DFT results

crystal  space group  theory  formation energy [eV per atom]
CuB2O4  R-3  r²SCAN+U  -2.0